[DFT-LDA] CdHg3Te4 [P-4m2], Al substituting for Hg (site 2 of 2), 1 in 12: substitution energy = -0.04 eV
[r2SCAN meta-GGA] ZnSnSb₂ [I4̄2d, No. 122], Pb-for-Zn substitution, 1-in-10 replacement (remark: doubtful): substitution energy = 1.22 eV
[r2SCAN meta-GGA] MoSi2-type Au₂Al, Ge-for-Al substitution, 1-in-16 replacement: substitution energy = 1.62 eV
[MACE-MPA-0 (machine-learned potential)] Mo₂VSnS₈ [P3m1, No. 156], Bi-for-Mo substitution (site 1 of 2), 1-in-6 replacement (remark: doubtful: it includes the strain energy of another functional's geometry): substitution energy = 5.13 eV
[AM05] NbMoCr₄ [F4̄3m, No. 216], vanadium-for-Mo substitution, 1-in-4 replacement (remark: doubtful: it includes the strain energy of another functional's geometry): substitution energy = -0.18 eV
[r2SCAN meta-GGA] VMo₂CrO₆ [R3, No. 146], Nb-for-Cr substitution, 1-in-4 replacement (remark: doubtful: it includes the strain energy of another functional's geometry): substitution energy = -0.86 eV
[PET-OMat-S (machine-learned potential)] MgZr₂N₃ [Pnma, No. 62], Sn-for-Mg substitution, 1-in-8 replacement: substitution energy = 4.27 eV
[optB88-vdW] CuAl2-type FeSn₂, Ti-for-Fe substitution, 1-in-8 replacement (remark: not the ground state; doubtful: it includes the strain energy of another functional's geometry): substitution energy = -0.65 eV
[DFT-LDA] Cu2ZnGeTe4 [I-4], Ti substituting for Cu (site 2 of 2), 1 in 8 (remark: doubtful: it includes the strain energy of another functional's geometry): substitution energy = 0.09 eV
[r2SCAN meta-GGA] Sr₂GeO₄ [P2₁/c, No. 14], P-for-O substitution (site 1 of 4), 1-in-16 replacement: substitution energy = 5.76 eV
[DFT-LDA] SnSe₅ [C2/m, No. 12], Pb-for-Sn substitution, 1-in-6 replacement (remark: doubtful: it includes the strain energy of another functional's geometry): substitution energy = 0.97 eV
[DFT (PBEsol)] ZrNi₄Ga [F4̄3m, No. 216], Pb-for-Ga substitution, 1-in-4 replacement: substitution energy = 1.33 eV
[DFT-LDA] Sc₂AuAg₃ [P4mm, No. 99], In-for-Au substitution, 1-in-4 replacement (remark: doubtful: it includes the strain energy of another functional's geometry): substitution energy = 0.81 eV
[r2SCAN+SOC] Ga₃AlSb₄ [C222₁, No. 20], Ge-for-Sb substitution (next to 4 Ga), 1-in-16 replacement (remark: doubtful: it includes the strain energy of another functional's geometry): substitution energy = 0.56 eV
[r2SCAN+SOC] NbNiSn [P63/mmc], In substituting for Sn, 1 in 12 (remark: doubtful: it includes the strain energy of another functional's geometry): substitution energy = 0.20 eV
[r2SCAN+SOC] Sn₃Se₄, Bi-for-Sn substitution (site 1 of 2) in a sheet, 1-in-12 replacement (remark: doubtful: the cells may differ in a second way, such as a distortion that only some of them made, so their differences needn't come from the stated change): substitution energy = 0.22 eV
[r2SCAN+SOC] A15 Ta₃Au, Y-for-Au substitution, 1-in-8 replacement: substitution energy = 2.55 eV
[DFT (PBEsol)] CoNi₅Ge₂ [Pbam, No. 55], Si-for-Ge substitution, 1-in-8 replacement: substitution energy = -0.75 eV
[MACE-MPA-0+D3(BJ) (machine-learned potential)] Cd₃SSeTe [Cc, No. 9], Bi-for-Te substitution, 1-in-6 replacement: substitution energy = 1.40 eV
[r2SCAN+D3(BJ)] NbSiSe [P4/nmm, No. 129], As-for-Si substitution, 1-in-8 replacement: substitution energy = 0.75 eV
[HSE06 hybrid DFT] Sn4SeTe3 [Cmmm], Br substituting for Se, 1 in 4: substitution energy = 0.22 eV
[PET-MAD-S 1.6 (machine-learned potential)] Mg3RhPd2Ga3 [P-62m], Li substituting for Mg, 1 in 9: substitution energy = 0.14 eV
[DFT (PBEsol)] Ba2CuSi2O7 [P-421m], Cl substituting for O (site 1 of 3), 1 in 28: substitution energy = 3.44 eV
[DFT-LDA] Ti₂Ru₃Ga [P3̄m1, No. 164], In-for-Ga substitution, 1-in-6 replacement (remark: doubtful: it includes the strain energy of another functional's geometry): substitution energy = 1.19 eV